Calculated properties

With DFT-PBEsol, we obtain for ScInN<sub>2</sub> [P-3m1] a CBM effective mass of 0.38 mₑ.
Calculations on In<sub>2</sub>Ga<sub>3</sub>AlP<sub>6</sub> [Cm] with DFT (LDA) (remark: doubtful: the average over energy may be far from the value at the Fermi level itself, and can even change the other way) yield an electronic density of states near the Fermi level (within about 0.4 eV) of 0.279 states/eV per atom.
With MACE-MPA-0 (machine-learned potential), we obtain for Ge<sub>9</sub>Si [R3m] a lowest zone-center optical phonon frequency (negative if imaginary) of 49.03 cm^-1.
Calculations on SnSi2O6 [C222] with DFT-r2SCAN yield a computed minimum direct band gap of 3.903 eV.
Calculations on Li<sub>12</sub>Au<sub>4</sub>SO<sub>11</sub> [Amm2] (under uniaxial strain of +1.5% in the [010] direction) with DFT-PBEsol yield an a of 3.639 angstrom, a cell parameter along the b axis of 13.16 angstrom, a c-axis length of 13.07 angstrom, a calculated density of 5.727 g/cm3, a mean NN distance of 1.947 angstrom and a minimum first-shell distance around Au of 1.984 angstrom.
Calculations on YSc6InN8 [C2/m] (+0.8% uniaxial strain along [001]) with DFT-PBE yield a harmonic mean of the directional hole effective masses of 0.391 mₑ, a strain-induced change in total energy of 0.618 meV atom⁻¹ and a σ<sub>uniaxial</sub> (tensile > 0) of 2.138 GPa.
Calculations on Ir<sub>3</sub>NiSi<sub>4</sub> [R3] with DFT-PBEsol yield an electronic density of states near the Fermi level (within about 0.2 eV) of 0.287 states/eV per atom.
With LDA (VWN), we obtain for MgCdSe<sub>2</sub> [R-3m] (keeping the MgZnSe<sub>2</sub> lattice) a computed E<sub>g</sub> of 0.51 eV.
Calculations on a freestanding sheet of WMoO<sub>6</sub> (-2.4% uniaxial strain along the shortest lattice vector) with DFT-PBE yield a computed E<sub>g</sub> of 1.48 eV.
Calculations on Sb<sub>2</sub>Ga<sub>2</sub>P<sub>3</sub>As [Pm] with DFT-r2SCAN yield a harmonic mean of the directional hole effective masses of 0.635 mₑ.
Calculations on CuPt-ordered Ga<sub>2</sub>PAs [R3m] with rSCAN yield a volume per atom of 21.7 A^3/atom.
Calculations on La<sub>2</sub>SnN<sub>2</sub>S<sub>2</sub> [P-6m2] with DFT-r2SCAN yield a heat of formation of -1.00 eV atom⁻¹.
With DFT (LDA), we obtain for ZrTaC<sub>2</sub> [P4/mmm] a volume per atom of 11.5 A^3/atom.
With MACE-MPA-0 (machine-learned potential), we obtain for Y<sub>2</sub>ScAlO<sub>6</sub> [R-3] a volume per atom of 11.7 A^3/atom.
Calculations on Cs<sub>2</sub>PbSnI<sub>6</sub> [Pmc2<sub>1</sub>] with DFT (LDA) yield a volume per atom of 40.8 A^3/atom.
With GLLB-SC, we obtain for InAl<sub>3</sub>Sb<sub>4</sub> [Amm2] a harmonic mean of the directional hole effective masses of 0.155 mₑ.